Computed values

Q: What does vdW-DF give for C6Cl4F8N2O6 in P-1 (remark: doubtful)?
A: The orientationally averaged effective hole mass (harmonic average) is 3.175 mₑ.

Q: What does HSE06 give for RbMgNaTe2 in I-4m2?
A: The calculated band-gap energy is 2.57 eV.

Task: estimate the HSE06 result for NaLiV2Se3S in C2/m.
Answer: minimum first-shell distance around V 2.373 Å and maximum first-shell bond length around vanadium 2.497 Å

Task: estimate the r2SCAN result for PtRuNiSi3 in Pm.
Answer: mean first-shell distance ⟨R⟩ for the Ru site 2.549 Å

Q: What does r²SCAN+D3(BJ) give for C16H11ISe in P1 (remark: doubtful)?
A: The orientationally averaged effective hole mass (harmonic average) is 2.761 mₑ.

Q: What does PBEsol give for Fe2CoMn3 in P2/m (ε_biax = -1.5% in the (010) plane)?
A: The maximum first-shell bond length around cobalt is 2.442 Å and the lattice strain Δd/d_0 of the (010) planes is 0.783 %.

Q: What does rVV10 give for USn in Pm-3m?
A: The average volume per atom is 27.1 Å³/atom.

Q: What does rev-vdW-DF2 give for Ti2PtS6 in P-3m1?
A: The calculated band-gap energy is 0.00 eV.

Q: What does PET-OMAD-S (machine-learned potential) give for Zr2PdCu in P4/mmm (-1% uniaxial strain parallel to [110])?
A: The E_strain is 0.199 meV atom⁻¹ and the axial stress under uniaxial loading (tensile positive) is -0.293 GPa.

Q: What does HSE06+D3 give for In5Ga3Te4Se4 in P3m1 (pressure: 2 GPa)?
A: The calculated lowest direct band-gap energy E_dir is 0.667 eV.

Task: estimate the PET-OMAD-S (machine-learned potential) result for InGaAl5P7 in R3m.
Answer: bulk modulus 79 GPa

Task: estimate the MS2 result for V3Re5 in P4/mmm.
Answer: electronic DOS in a window of about ±0.2 eV centered on the Fermi energy 0.748 states/eV per atom

Task: estimate the HSE12s result for HgZn3S2Se2 in Pmm2.
Answer: v_t (polycrystal) 2.201 km/s and Debye temperature derived from elastic moduli 258.4 K

Task: estimate the PBEsol result for M'-type lutetium tantalate.
Answer: orientationally averaged effective hole mass (harmonic average) 1.915 mₑ

Task: estimate the r²SCAN+rVV10 result for W2TaSe4Te2 in P3m1 (cell parameters taken from W2VSe4Te2).
Answer: electronic DOS in a window of about ±0.2 eV centered on the Fermi energy 0.533 states/eV per atom

Q: What does PET-MAD-S 1.6 (machine-learned potential) give for Pb2I3Br in P-3m1?
A: The average volume per atom is 36.7 Å³/atom.

Task: estimate the PET-OMAD-S (machine-learned potential) result for Ga3Al3As2Sb4 in P3m1.
Answer: average volume per atom 26.9 Å³/atom

Q: What does HSE06+D3 give for NbSBr2 in C2?
A: The calculated band-gap energy is 1.73 eV.

Task: estimate the HSEsol result for Fe2PtAl3 in P4/mmm (+1% uniaxial strain parallel to [100]).
Answer: calculated band-gap energy 0.00 eV

Task: estimate the rVV10 result for Hf2WS5Te in P3m1.
Answer: average volume per atom 22.5 Å³/atom

Q: What does r2SCAN give for BaCaRuGaO6 in F-43m (remark: not the ground state)?
A: The largest single-site spin moment (m_max) is 1.720 Bohr magnetons.

Q: What does PET-OMAD-S (machine-learned potential) give for SrCaY4O8 in Amm2 (ε_biax = +2.4% in the (001) plane)?
A: The average volume per atom is 14.6 Å³/atom.

Q: What does r2SCAN give for CrCo2 in Cm (remark: doubtful)?
A: The electronic DOS in a window of about ±0.2 eV centered on the Fermi energy is 1.019 states/eV per atom, the spin polarisation near the Fermi level is -15.34 % and the largest single-site spin moment (m_max) is 1.393 Bohr magnetons.

Task: estimate the PBEsol result for Cd2MgWO6 in P21/c.
Answer: photon energy at which the absorption coefficient reaches 10 μm⁻¹ 2.979 eV, optical reflectance for 589 nm light 21.99 %, optical constant n at 589 nm 2.766, extinction coefficient at 589 nm 0.000, optical constant n at 193 nm 1.527 and extinction coefficient at 193 nm 0.844

Task: estimate the HISS result for Ti3Sn in Pm-3m (remark: doubtful).
Answer: average electron speed at the Fermi level 2.886 10⁵ m/s

Task: estimate the PET-OMAD-S (machine-learned potential) result for KLiTlP in R3m.
Answer: elastic modulus C44 9.73 GPa, Poisson's ratio (Voigt–Reuss–Hill average) 0.280, longitudinal wave speed c_L in a polycrystal 2.927 km/s, v_t (polycrystal) 1.617 km/s and Debye temperature derived from elastic moduli 181.4 K

Task: estimate the PBEsol result for Hf5RhRu4 in P4/mmm.
Answer: formation energy per atom -0.79 eV per atom

Q: What does PBEsol give for Ce2CuAuO2S2 in P21/m?
A: The volumetric mass density is 8.234 g/cm³, the average distance from each atom to its closest neighbor is 2.395 Å, the lattice parameter a is 7.803 Å, the lattice parameter b is 3.766 Å, the lattice parameter c is 8.803 Å and the angle between the a and c axes of the conventional cell is 96.87 °.

Task: estimate the PBEsol result for WFe2Ni in P4/mmm (-0.8% biaxial strain in the (001) plane).
Answer: lattice strain Δd/d_0 of the (001) planes 0.987 %

Q: What does rSCAN give for C2H10N2OSe3W in P21/c?
A: The calculated lowest direct band-gap energy E_dir is 2.332 eV.

Q: What does LDA give for Ge3Cl4Br2 in P-3m1 (cell parameters taken from Sn3Cl4Br2)?
A: The orientationally averaged effective hole mass (harmonic average) is 1.713 mₑ.

Task: estimate the r²SCAN+rVV10 result for GeSi4C in P3m1.
Answer: volumetric mass density 3.187 g/cm³, average distance from each atom to its closest neighbor 2.133 Å, lattice parameter a 3.351 Å, lattice parameter c 21.11 Å and mean first-shell distance ⟨R⟩ for the Ge site 2.263 Å